## tetragonal AuLaRhSn₂ [No. 129]
r²SCAN results
Au 5d orbital occupancy per atom: 9.6
occupied Au 5d band centre relative to EF: -4.81 eV
Sn 5s orbital occupancy per atom: 1.4
occupied Sn 5s band centre relative to EF: -7.73 eV
Sn 5p orbital occupancy per atom: 2.7
occupied Sn 5p band centre relative to EF: -2.93 eV